First-principles data

Task: estimate the RPBE result for Ni2GeSi (P2_1/m) (remark: +0.98 eV on another face).
Answer: adsorption energy of H less that of S by RPBE 0.31 eV

Task: estimate the RPBE result for Pt2InGa (P2_1/m) (slab: large) (remark: −0.41 eV on another face).
Answer: adsorption energy of H less that of S by RPBE -0.06 eV